{"compound": "rhombohedral Bi2GeS4", "space_group": "R-3m", "method": "r²SCAN shifted to the HSE06 gap+SOC", "refractive index perpendicular to the c axis at 589 nm": 4.68, "refractive index along the c axis at 589 nm": 4.54}
{"compound": "tetragonal Al4C2SeS", "space_group": "I-4", "method": "r²SCAN shifted to the HSE06 gap", "refractive index perpendicular to the c axis at 589 nm": 2.61, "refractive index along the c axis at 589 nm": 2.54}
{"compound": "Cs2NbCl5F", "space_group": "I4mm", "method": "r²SCAN+rVV10 shifted to the HSE06 gap", "refractive index perpendicular to the c axis at 589 nm": 1.80, "refractive index along the c axis at 589 nm": 1.77}
{"compound": "RbPd2S3", "space_group": "R-3m", "method": "r²SCAN shifted to the HSE06 gap", "refractive index perpendicular to the c axis at 589 nm": 4.73, "refractive index along the c axis at 589 nm": 2.80}